Simulation summary

Task: estimate the r²SCAN result for Pt on one Ni site paired with O displaced from the center of a second, vacant Ni site in nickel monosilicide in Pnma (MnP-type structure, 96-site supercell, pair separation 2.98 Å (ideal site separation 3.85 Å), 2 shared host neighbours, O coordinated by 3 Si).
Answer: d_min(O-Si) 1.73 Å and displacement of O from the ideal lattice site 1.08 Å